Relaxed structures from a DFT study of an N vacancy near the interface of Al2SiO5 on GaN(0001)

They can include metastable forms and reference structures, such as a clean host or a free molecule. Learned potentials proposed many of the starting structures, and made any amorphous part.

A periodic cell (Al30Ga75H4N74O76Si15, charge +3), relaxed in HSE06:
274
Lattice="11.4785 0 0 -0.4415 11.47 0 0.5053 -0.5656 23.5528" pbc="T T T"
N 3.598 0.908 0.01
N 7.227 8.6 0.038
N 1.003 10.108 0.042
N 2.692 3.979 0.064
N 8.058 5.553 0.08
N 10.278 7.85 0.062
N 9.358 10.862 0.058
N 0.457 1.668 0.151
Ga 8.442 0.72 0.472
Ga 5.392 1.487 0.478
Ga 7.543 3.74 0.523
Ga 3.629 7.534 0.493
Ga 5.84 9.828 0.533
Ga 2.305 2.206 0.606
Ga 10.625 3.063 0.562
Ga 4.505 4.524 0.556
Ga 1.402 5.3 0.585
Ga 9.858 6.015 0.577
Ga 6.681 6.828 0.601
Ga 0.584 8.308 0.64
Ga 2.824 10.539 0.562
Ga -0.351 11.306 0.638
Ga 8.919 9.067 0.702
N 8.466 0.688 2.475
N 5.388 1.441 2.478
N 7.581 3.742 2.51
N 4.495 4.498 2.545
N 3.606 7.562 2.518
N 5.837 9.879 2.517
N 2.749 10.618 2.547
N 2.303 2.196 2.592
N 10.646 3.011 2.571
N 1.415 5.29 2.564
N 9.813 6.044 2.558
N 6.713 6.809 2.572
N 0.555 8.329 2.586
N 8.936 9.102 2.63
N -0.362 11.353 2.614
Ga 0.499 1.706 2.674
Ga 6.705 0.175 3.146
Ga 8.873 2.466 3.135
Ga 5.815 3.229 3.133
Ga 4.936 6.295 3.137
Ga 3.647 0.91 3.164
Ga 2.742 4.012 3.152
Ga 11.135 4.793 3.172
Ga 8.031 5.529 3.154
Ga 1.886 7.058 3.204
Ga 10.264 7.82 3.201
Ga 7.139 8.589 3.175
Ga 4.076 9.332 3.154
Ga 1.011 10.103 3.2
Ga 9.325 10.892 3.191
N 6.735 0.169 5.119
N 3.634 0.914 5.141
N 8.9 2.453 5.11
N 5.806 3.223 5.109
N 2.729 3.99 5.132
N 11.145 4.774 5.135
N 8.042 5.521 5.127
N 4.941 6.301 5.11
N 7.138 8.59 5.137
N 4.059 9.354 5.131
N 1.875 7.04 5.161
N 10.267 7.849 5.162
N 0.997 10.116 5.167
N 9.357 10.897 5.154
Ga 8.472 0.681 5.814
Ga 5.447 1.435 5.777
Ga 7.534 3.759 5.763
Ga 4.537 4.553 5.768
Ga 1.433 5.273 5.811
Ga 9.786 6.089 5.77
Ga 6.697 6.801 5.76
Ga 3.645 7.571 5.794
Ga 0.572 8.281 5.823
Ga 8.873 9.061 5.791
Ga 5.817 9.856 5.787
Ga 2.766 10.602 5.842
Ga 2.694 2.313 5.947
Ga 10.393 3.249 5.894
Ga 11.035 10.985 5.969
N 8.493 0.683 7.745
N 5.373 1.459 7.715
N 10.691 2.972 7.719
N 7.598 3.724 7.706
N 4.494 4.504 7.713
N 1.432 5.271 7.739
N 9.83 6.031 7.701
N 6.701 6.791 7.704
N 3.641 7.558 7.734
N 8.927 9.095 7.735
N 5.821 9.864 7.734
N 11.56 -0.109 7.802
N 2.309 2.202 7.781
N 0.564 8.36 7.765
N 2.745 10.61 7.788
Ga 8.044 5.532 8.315
Ga 6.705 0.185 8.358
Ga 0.52 1.692 8.395
Ga 8.902 2.458 8.415
Ga 5.814 3.246 8.38
Ga 2.754 4.04 8.442
Ga 11.16 4.786 8.393
Ga 4.944 6.281 8.412
Ga 1.892 7.06 8.404
Ga 10.269 7.822 8.371
Ga 7.143 8.571 8.369
Ga 4.075 9.312 8.442
Ga 3.662 0.889 8.457
Ga 1.015 10.114 8.52
Ga 9.308 10.856 8.472
N 8.072 5.541 10.225
N 6.707 0.225 10.265
N 0.501 1.693 10.329
N 8.948 2.486 10.343
N 5.811 3.264 10.312
N 11.164 4.75 10.309
N 1.885 7.048 10.32
N 10.301 7.808 10.29
N 7.138 8.563 10.295
N 3.639 0.911 10.392
N 2.734 4.006 10.376
N 4.935 6.252 10.357
N 4.066 9.291 10.384
N 9.306 10.854 10.415
N 0.976 10.171 10.489
Ga 2.284 2.203 10.904
Ga 7.594 3.798 10.876
Ga 9.823 6.038 10.866
Ga 6.716 6.771 10.899
Ga 5.84 9.876 10.911
Ga 8.428 0.706 10.991
Ga 5.41 1.465 10.962
Ga 10.699 3.005 11.004
Ga 1.422 5.304 11.001
Ga 0.57 8.316 10.959
Ga 8.901 9.006 11.014
Ga 11.485 -0.061 11.068
Ga 4.501 4.508 11.077
Ga 3.628 7.512 11.123
Ga 2.817 10.581 11.144
H 9.03 8.637 12.49
O 6.053 10.372 12.598
O 2.236 2.079 12.747
O 7.581 3.825 12.713
O 9.792 5.672 12.689
O 6.853 6.394 12.672
O 0.956 8.204 12.742
O 8.363 1.084 12.838
O 5.47 1.822 12.805
O 11.099 0.387 12.896
O 11.115 3.161 12.878
O 4.155 4.15 12.926
O 1.16 5.453 12.877
O 3.55 7.036 12.881
O 3.316 10.433 12.891
Al 7.128 2.258 13.432
Al 0.623 1.785 13.54
Al 11.111 4.831 13.531
Al 8.207 5.427 13.526
Al 3.871 2.232 13.613
Al 2.164 6.617 13.823
Al 9.518 0.177 13.897
O 8.167 10.081 14.009
Si 6.48 10.076 14.089
Si 0.566 8.817 14.183
Al 6.36 7.037 14.277
Si 2.879 10.79 14.39
Si 4.291 4.751 14.463
O 10.507 8.854 14.475
O 1.346 10.198 14.452
O 3.465 0.889 14.643
O 8.13 7.019 14.615
O 5.951 8.647 14.583
O 5.573 5.591 14.833
O 8.87 4.47 14.853
Al 8.851 8.614 14.858
O 7.174 2.413 15.097
O 4.121 3.235 15.138
O 2.959 5.484 15.116
O 1.189 7.545 15.069
O 6.513 -0.288 15.156
O 0.806 1.762 15.204
O 11.227 5.289 15.291
O 9.755 0.764 15.462
O 3.58 10.288 15.84
Si 9.805 4.794 16.063
Al 0.122 6.8 16.432
O 8.617 9.209 16.424
Al 5.647 -0.39 16.641
Al 1.126 0.928 16.618
Si 6.743 2.443 16.59
O 5.384 1.514 16.843
Al 3.749 2.385 16.751
O 0.806 10.667 16.905
Al 9.524 1.278 17.035
O 10.122 3.462 16.963
Al 2.754 5.032 16.991
O 9.697 6.167 16.957
O 1.719 3.548 17.063
O 6.647 3.888 17.242
O 2.759 1.029 17.317
O 1.469 6.215 17.429
O 11.191 8.219 17.363
Al 2.686 10.673 17.386
O 7.833 1.616 17.553
O 4.031 3.89 17.726
O 3.897 6.623 17.713
Al 11.69 3.288 17.816
O 6.706 6.798 17.756
Si 8.158 9.687 17.836
O 6.552 10.126 17.763
O 11.305 1.418 17.922
Si 0.429 9.475 17.959
O 9.404 -0.297 18.225
Al 8.432 6.753 18.221
O 2.053 9.089 18.177
O 4.243 10.816 18.204
Al 2.422 7.358 18.439
Si 5.316 6.908 18.539
Al 5.574 4.093 18.588
O 8.453 8.45 18.845
Al 5.457 10.069 19.212
O 11.292 10.214 19.225
Al 10.773 0.145 19.269
O 11.328 4.086 19.343
O 8.828 5.332 19.273
O 4.965 8.309 19.318
Al 7.526 1.721 19.389
O 9.139 2.557 19.532
O 6.187 2.815 19.646
O 5.381 5.584 19.559
Si 9.717 4.111 19.721
O 7.12 0.063 19.954
O 2.066 7.002 20.048
O 10.671 0.903 20.926
O 5.36 10.033 21.083
O 1.4 2.558 21.347
O 2.311 4.723 21.26
O 9.39 7.294 21.312
O 1.726 -0.357 21.382
O 7.615 1.934 21.367
O 4.589 2.588 21.421
O 10.044 3.85 21.357
O 6.349 7.484 21.352
O 2.936 9.073 21.361
O 8.048 9.853 21.368
Al 9.393 2.15 21.506
Si 6.214 2.919 21.492
Al 0.433 4.238 21.453
O 6.672 4.459 21.516
Al 5.656 5.865 21.483
O 0.31 6.047 21.474
Si 2.394 6.351 21.47
O 4.034 6.673 21.51
Al 4.611 8.428 21.472
O 0.225 8.662 21.464
Si 6.763 10.803 21.469
Al 7.925 8.131 21.674
Al 0.799 0.998 21.791
Al 3.037 3.216 21.758
Si 1.522 9.587 21.808
Si 10.876 7.324 21.85
H 4.069 0.336 22.542
H 8.529 4.993 22.613
H 9.834 10.209 22.593
N 7.177 -0.351 23.258
N 9.434 1.929 23.419
N 6.294 2.685 23.429
N 2.309 6.511 23.362
N 11.679 4.192 23.479
N 5.466 5.715 23.531
N 4.627 8.734 23.481

A periodic cell (Al30Ga75H4N74O76Si15, charge +2, net moment 1 μB), relaxed in HSE06:
274
Lattice="11.4785 0 0 -0.4415 11.47 0 0.5053 -0.5656 23.5528" pbc="T T T"
N 3.588 0.92 0.03
N 7.231 8.603 0.047
N 0.461 1.667 0.093
N 2.692 3.969 0.085
N 8.066 5.554 0.081
N 10.28 7.849 0.069
N 0.995 10.128 0.05
N 9.369 10.869 0.077
Ga 8.446 0.725 0.479
Ga 5.386 1.493 0.486
Ga 7.558 3.737 0.531
Ga 3.634 7.536 0.512
Ga 5.844 9.832 0.546
Ga 2.262 2.199 0.646
Ga 10.658 3.029 0.594
Ga 4.507 4.52 0.567
Ga 1.411 5.303 0.605
Ga 9.865 6.011 0.594
Ga 6.687 6.827 0.613
Ga 0.583 8.323 0.648
Ga 2.821 10.547 0.574
Ga 8.927 9.074 0.713
Ga -0.342 11.354 0.676
N 8.466 0.689 2.477
N 5.39 1.445 2.481
N 7.59 3.741 2.513
N 3.611 7.563 2.526
N 5.842 9.881 2.524
N 2.294 2.196 2.617
N 10.666 2.998 2.588
N 4.503 4.498 2.551
N 1.422 5.296 2.574
N 9.819 6.042 2.565
N 6.718 6.81 2.579
N 0.557 8.335 2.591
N 8.942 9.102 2.637
N 2.753 10.619 2.552
N -0.355 11.372 2.638
Ga 0.51 1.71 2.964
Ga 5.825 3.23 3.146
Ga 6.707 0.181 3.156
Ga 3.651 0.913 3.177
Ga 8.883 2.465 3.15
Ga 2.748 4.016 3.17
Ga 11.141 4.789 3.189
Ga 8.037 5.528 3.166
Ga 4.941 6.293 3.153
Ga 1.886 7.065 3.217
Ga 10.268 7.819 3.216
Ga 7.146 8.591 3.188
Ga 4.08 9.335 3.163
Ga 1.013 10.107 3.216
Ga 9.328 10.895 3.205
N 6.723 0.177 5.124
N 3.626 0.923 5.146
N 8.919 2.453 5.116
N 5.825 3.226 5.115
N 2.734 3.99 5.14
N 11.15 4.758 5.144
N 8.046 5.522 5.132
N 4.943 6.294 5.12
N 7.15 8.594 5.147
N 4.065 9.353 5.135
N 1.871 7.056 5.169
N 10.269 7.834 5.17
N 0.992 10.127 5.173
N 9.361 10.897 5.16
Ga 8.471 0.684 5.805
Ga 5.42 1.449 5.78
Ga 10.555 3.098 5.83
Ga 7.572 3.75 5.766
Ga 4.53 4.53 5.771
Ga 1.434 5.279 5.803
Ga 9.8 6.056 5.774
Ga 6.703 6.8 5.762
Ga 3.645 7.569 5.795
Ga 0.56 8.312 5.827
Ga 8.901 9.074 5.795
Ga 5.823 9.861 5.788
Ga 2.764 10.607 5.834
Ga 2.508 2.265 5.881
Ga 11.081 11.182 5.902
N 8.493 0.685 7.74
N 5.376 1.46 7.719
N 10.698 2.969 7.719
N 7.6 3.727 7.71
N 4.499 4.507 7.717
N 1.434 5.273 7.737
N 9.831 6.032 7.707
N 6.703 6.793 7.708
N 3.643 7.56 7.736
N 8.928 9.094 7.74
N 5.823 9.866 7.736
N 11.563 -0.1 7.794
N 2.304 2.202 7.775
N 0.565 8.359 7.77
N 2.746 10.612 7.784
Ga 8.047 5.532 8.311
Ga 6.708 0.189 8.352
Ga 3.654 0.902 8.435
Ga 0.521 1.694 8.399
Ga 8.917 2.465 8.393
Ga 5.818 3.247 8.373
Ga 2.755 4.027 8.418
Ga 11.157 4.774 8.373
Ga 4.945 6.28 8.406
Ga 1.891 7.06 8.396
Ga 10.271 7.821 8.367
Ga 7.147 8.574 8.364
Ga 4.074 9.318 8.435
Ga 9.323 10.86 8.448
Ga 1.005 10.123 8.497
N 8.072 5.542 10.226
N 6.708 0.226 10.265
N 0.502 1.692 10.339
N 8.95 2.488 10.333
N 5.812 3.264 10.309
N 11.165 4.749 10.302
N 1.888 7.05 10.317
N 10.303 7.808 10.291
N 7.139 8.565 10.295
N 3.638 0.913 10.382
N 2.737 4.004 10.364
N 4.936 6.254 10.356
N 4.067 9.294 10.379
N 9.307 10.857 10.404
N 0.975 10.171 10.482
Ga 2.286 2.203 10.897
Ga 7.596 3.795 10.865
Ga 9.826 6.036 10.858
Ga 6.717 6.773 10.893
Ga 5.841 9.879 10.905
Ga 8.432 0.711 10.976
Ga 5.407 1.466 10.951
Ga 10.7 3.005 10.992
Ga 1.426 5.302 10.98
Ga 0.574 8.318 10.951
Ga 8.904 9.011 11.005
Ga 11.484 -0.062 11.058
Ga 4.5 4.507 11.062
Ga 3.631 7.515 11.116
Ga 2.815 10.585 11.128
H 9.029 8.648 12.484
O 6.03 10.361 12.602
O 2.233 2.083 12.745
O 7.578 3.825 12.705
O 9.793 5.668 12.689
O 6.852 6.398 12.67
O 0.951 8.194 12.743
O 8.354 1.086 12.83
O 5.461 1.823 12.8
O 11.091 0.383 12.893
O 11.111 3.159 12.876
O 4.154 4.154 12.919
O 1.169 5.452 12.865
O 3.551 7.052 12.88
O 3.304 10.439 12.883
Al 7.119 2.26 13.424
Al 0.619 1.78 13.527
Al 11.123 4.83 13.51
Al 8.202 5.427 13.514
Al 3.867 2.235 13.609
Al 2.157 6.631 13.806
Al 9.509 0.181 13.888
O 8.153 10.088 14.006
Si 6.467 10.076 14.09
Si 0.556 8.816 14.18
Al 6.361 7.038 14.274
O 1.343 10.194 14.448
Si 2.874 10.792 14.382
Si 4.284 4.756 14.453
O 10.498 8.877 14.468
O 3.459 0.89 14.641
O 8.132 7.026 14.609
O 5.95 8.646 14.594
O 5.567 5.594 14.829
O 8.82 4.473 14.861
Al 8.843 8.625 14.85
O 7.141 2.41 15.091
O 4.104 3.243 15.136
O 2.957 5.498 15.107
O 1.165 7.536 15.067
O 6.496 -0.288 15.157
O 0.795 1.739 15.194
O 11.213 5.263 15.278
O 9.736 0.768 15.456
O 3.569 10.285 15.836
Si 9.789 4.772 16.046
Al 0.112 6.776 16.433
O 8.615 9.218 16.419
Al 5.631 -0.382 16.643
Al 1.104 0.881 16.596
Si 6.71 2.442 16.586
O 5.349 1.518 16.843
Al 3.694 2.396 16.752
O 10.116 3.411 16.909
O 0.793 10.628 16.892
Al 9.513 1.332 17.016
O 1.748 3.53 17.015
Al 2.768 5.038 16.978
O 9.702 6.136 16.957
O 6.625 3.889 17.236
O 2.732 1.007 17.309
O 1.469 6.2 17.423
O 11.181 8.188 17.374
Al 2.675 10.656 17.384
O 7.811 1.62 17.544
O 4.021 3.89 17.738
O 3.897 6.619 17.711
Al 11.705 3.267 17.759
O 6.709 6.788 17.759
Si 8.154 9.696 17.831
O 6.545 10.131 17.764
O 11.31 1.406 17.898
Si 0.416 9.452 17.961
O 9.389 -0.286 18.221
Al 8.436 6.747 18.226
O 2.042 9.072 18.183
O 4.23 10.808 18.204
Al 2.418 7.342 18.445
Si 5.319 6.903 18.541
Al 5.567 4.089 18.595
O 8.453 8.45 18.83
Al 5.451 10.066 19.213
O 11.272 10.206 19.212
Al 10.764 0.147 19.253
O 11.326 4.091 19.254
O 8.836 5.325 19.274
O 4.967 8.306 19.309
Al 7.533 1.725 19.389
O 9.15 2.554 19.507
O 5.378 5.583 19.563
O 6.193 2.818 19.65
Si 9.745 4.103 19.694
O 7.108 0.072 19.963
O 2.068 6.981 20.052
O 10.681 0.903 20.908
O 5.353 10.031 21.082
O 1.74 -0.365 21.344
O 1.412 2.567 21.33
O 10.09 3.836 21.327
O 2.318 4.727 21.299
O 9.389 7.3 21.316
O 7.637 1.952 21.362
O 4.6 2.606 21.426
O 6.35 7.488 21.358
O 2.929 9.051 21.378
O 8.04 9.853 21.366
Al 9.415 2.148 21.51
Si 6.228 2.928 21.502
Al 0.45 4.237 21.52
O 6.684 4.469 21.516
Al 5.66 5.868 21.496
O 0.301 6.04 21.482
Si 2.404 6.357 21.487
O 4.042 6.676 21.515
Al 4.611 8.431 21.497
O 0.227 8.657 21.469
Si 6.757 10.802 21.474
Al 7.926 8.133 21.69
Al 0.817 0.995 21.764
Al 3.044 3.214 21.781
Si 1.52 9.59 21.819
Si 10.875 7.321 21.86
H 4.048 0.355 22.564
H 8.534 4.998 22.615
H 9.868 10.22 22.613
N 7.175 -0.345 23.258
N 9.451 1.932 23.424
N 6.304 2.688 23.428
N 2.311 6.521 23.372
N 11.685 4.181 23.504
N 5.469 5.715 23.536
N 4.629 8.739 23.491

A periodic cell (Al30Ga75H4N74O76Si15, charge +1), relaxed in HSE06:
274
Lattice="11.4785 0 0 -0.4415 11.47 0 0.5053 -0.5656 23.5528" pbc="T T T"
N 3.577 0.929 0.05
N 0.462 1.666 0.077
N 2.69 3.961 0.106
N 8.069 5.553 0.085
N 10.279 7.847 0.077
N 7.233 8.604 0.055
N 0.988 10.14 0.061
N 9.379 10.874 0.095
Ga 8.45 0.726 0.488
Ga 5.38 1.495 0.494
Ga 7.566 3.733 0.541
Ga 3.634 7.537 0.528
Ga 10.678 3.007 0.639
Ga 4.506 4.516 0.58
Ga 1.416 5.304 0.628
Ga 9.867 6.008 0.613
Ga 6.688 6.825 0.624
Ga 5.845 9.834 0.557
Ga 2.816 10.554 0.589
Ga 2.233 2.194 0.697
Ga 0.582 8.332 0.66
Ga 8.93 9.08 0.724
Ga -0.336 11.384 0.725
N 8.464 0.689 2.479
N 5.389 1.446 2.483
N 7.596 3.739 2.516
N 3.614 7.563 2.534
N 5.844 9.881 2.529
N 2.276 2.193 2.646
N 10.685 2.981 2.611
N 4.506 4.497 2.558
N 1.425 5.3 2.585
N 9.822 6.04 2.575
N 6.72 6.809 2.585
N 0.558 8.339 2.597
N 8.945 9.103 2.644
N 2.755 10.619 2.558
N -0.349 11.393 2.665
Ga 6.707 0.185 3.162
Ga 3.645 0.919 3.189
Ga 0.515 1.712 3.236
Ga 8.896 2.465 3.164
Ga 5.83 3.229 3.156
Ga 2.748 4.01 3.187
Ga 11.143 4.778 3.204
Ga 8.041 5.526 3.176
Ga 4.942 6.291 3.165
Ga 1.885 7.069 3.228
Ga 10.27 7.818 3.228
Ga 7.151 8.593 3.199
Ga 4.08 9.338 3.171
Ga 1.008 10.115 3.23
Ga 9.335 10.899 3.217
N 6.714 0.182 5.127
N 8.938 2.452 5.123
N 5.836 3.226 5.119
N 2.732 3.984 5.149
N 8.049 5.52 5.136
N 4.943 6.288 5.128
N 4.068 9.353 5.139
N 3.613 0.93 5.152
N 11.154 4.74 5.153
N 1.867 7.067 5.176
N 10.27 7.824 5.176
N 7.156 8.595 5.154
N 0.985 10.141 5.181
N 9.367 10.901 5.166
Ga 11.558 -0.125 5.838
Ga 8.471 0.687 5.795
Ga 5.395 1.457 5.778
Ga 2.35 2.223 5.82
Ga 10.686 2.973 5.768
Ga 7.599 3.738 5.764
Ga 4.52 4.511 5.77
Ga 1.433 5.279 5.795
Ga 9.813 6.031 5.773
Ga 6.707 6.798 5.763
Ga 3.645 7.568 5.794
Ga 0.552 8.338 5.826
Ga 8.921 9.088 5.793
Ga 5.826 9.863 5.787
Ga 2.76 10.613 5.825
N 8.491 0.685 7.735
N 5.376 1.461 7.72
N 10.707 2.962 7.704
N 7.602 3.727 7.711
N 4.501 4.506 7.717
N 1.435 5.275 7.734
N 9.832 6.031 7.709
N 6.703 6.794 7.711
N 3.644 7.562 7.737
N 8.93 9.094 7.74
N 5.823 9.867 7.737
N 11.567 -0.086 7.774
N 2.293 2.2 7.759
N 0.565 8.361 7.771
N 2.747 10.613 7.78
Ga 6.71 0.192 8.345
Ga 11.155 4.758 8.348
Ga 8.049 5.531 8.303
Ga 3.643 0.914 8.411
Ga 0.521 1.696 8.401
Ga 8.933 2.469 8.366
Ga 5.822 3.246 8.362
Ga 2.752 4.013 8.392
Ga 4.944 6.279 8.398
Ga 1.889 7.06 8.386
Ga 10.272 7.82 8.357
Ga 7.151 8.577 8.358
Ga 4.071 9.322 8.428
Ga 9.338 10.866 8.421
Ga 0.994 10.134 8.471
N 8.072 5.543 10.223
N 6.708 0.225 10.262
N 0.503 1.692 10.348
N 8.953 2.49 10.32
N 5.814 3.263 10.303
N 11.166 4.747 10.291
N 1.889 7.051 10.312
N 10.304 7.807 10.287
N 7.14 8.566 10.293
N 3.636 0.916 10.37
N 2.737 4.002 10.351
N 4.936 6.255 10.352
N 4.067 9.296 10.375
N 9.31 10.86 10.388
N 0.973 10.172 10.471
Ga 7.598 3.791 10.85
Ga 9.829 6.034 10.843
Ga 5.403 1.466 10.938
Ga 2.287 2.204 10.888
Ga 6.717 6.773 10.883
Ga 0.575 8.32 10.938
Ga 5.842 9.881 10.898
Ga 11.483 -0.064 11.046
Ga 8.437 0.714 10.956
Ga 10.699 3.005 10.979
Ga 4.498 4.505 11.045
Ga 1.427 5.299 10.957
Ga 8.909 9.017 10.99
Ga 3.632 7.517 11.106
Ga 2.812 10.589 11.11
H 9.039 8.675 12.476
O 6.012 10.348 12.603
O 2.232 2.086 12.742
O 7.576 3.824 12.694
O 9.793 5.665 12.682
O 6.85 6.4 12.665
O 0.947 8.192 12.738
O 8.348 1.085 12.82
O 5.456 1.821 12.793
O 11.085 0.379 12.889
O 11.109 3.158 12.873
O 4.154 4.156 12.91
O 1.174 5.452 12.852
O 3.552 7.063 12.876
O 3.291 10.451 12.874
Al 7.114 2.26 13.414
Al 0.615 1.777 13.515
Al 11.13 4.831 13.491
Al 8.199 5.427 13.498
Al 3.865 2.235 13.601
Al 2.155 6.635 13.792
Al 9.502 0.183 13.877
O 8.145 10.089 13.999
Si 6.46 10.073 14.088
Si 0.552 8.813 14.175
Al 6.361 7.037 14.269
Si 4.282 4.757 14.443
O 1.338 10.191 14.444
Si 2.868 10.795 14.375
O 10.496 8.874 14.472
O 3.454 0.893 14.641
O 8.133 7.03 14.601
O 5.951 8.642 14.603
O 5.564 5.595 14.824
Al 8.838 8.629 14.843
O 8.788 4.478 14.86
O 7.124 2.404 15.085
O 4.1 3.245 15.129
O 2.956 5.501 15.097
O 1.159 7.53 15.062
O 6.489 -0.293 15.158
O 0.784 1.721 15.185
O 11.202 5.254 15.263
O 9.722 0.759 15.451
O 3.561 10.283 15.831
Si 9.776 4.763 16.029
Al 0.108 6.764 16.427
O 8.612 9.227 16.411
Al 5.623 -0.381 16.642
Al 1.091 0.853 16.581
Si 6.694 2.437 16.582
Al 3.666 2.395 16.743
O 5.332 1.515 16.838
O 10.11 3.384 16.865
O 0.787 10.604 16.884
Al 9.503 1.344 17.005
O 1.76 3.517 16.977
Al 2.774 5.037 16.966
O 9.7 6.119 16.952
O 6.61 3.884 17.233
O 2.716 0.993 17.302
O 1.47 6.19 17.414
O 11.176 8.17 17.379
Al 2.668 10.644 17.38
O 7.798 1.618 17.539
Al 11.707 3.252 17.712
O 4.011 3.883 17.74
O 3.895 6.61 17.704
O 6.71 6.776 17.758
Si 8.152 9.696 17.827
O 6.542 10.131 17.767
O 11.308 1.396 17.88
Si 0.409 9.436 17.962
O 9.382 -0.286 18.221
Al 8.437 6.735 18.227
O 2.037 9.059 18.184
O 4.223 10.799 18.202
Al 2.416 7.328 18.448
Si 5.318 6.895 18.538
Al 5.558 4.08 18.598
O 8.456 8.444 18.817
Al 10.759 0.148 19.248
O 11.32 4.096 19.181
Al 5.446 10.058 19.213
O 11.262 10.201 19.205
O 8.841 5.317 19.275
O 4.967 8.301 19.294
Al 7.537 1.729 19.395
O 9.159 2.55 19.487
O 5.372 5.579 19.562
O 6.193 2.816 19.652
Si 9.765 4.096 19.673
O 7.103 0.078 19.974
O 2.068 6.962 20.053
O 10.687 0.901 20.902
O 5.347 10.024 21.079
O 1.743 -0.37 21.33
O 1.415 2.57 21.334
O 10.125 3.825 21.304
O 2.32 4.727 21.33
O 9.389 7.299 21.32
O 7.654 1.972 21.359
O 4.604 2.619 21.432
O 6.347 7.489 21.362
O 2.919 9.037 21.389
O 8.033 9.846 21.362
Al 9.431 2.149 21.521
Si 6.235 2.934 21.513
O 6.688 4.476 21.515
Al 5.658 5.87 21.508
O 0.302 6.036 21.494
Si 2.404 6.359 21.5
O 4.041 6.678 21.518
Al 4.605 8.433 21.523
O 0.225 8.654 21.476
Si 6.752 10.797 21.478
Al 0.461 4.235 21.581
Al 7.925 8.13 21.704
Al 0.824 0.993 21.765
Al 3.046 3.208 21.807
Si 1.514 9.593 21.834
Si 10.874 7.319 21.872
H 4.024 0.372 22.584
H 8.537 5.001 22.619
H 9.898 10.227 22.63
N 7.172 -0.343 23.257
N 9.464 1.933 23.431
N 6.31 2.69 23.429
N 2.31 6.526 23.382
N 11.687 4.173 23.531
N 5.468 5.714 23.541
N 4.627 8.742 23.5
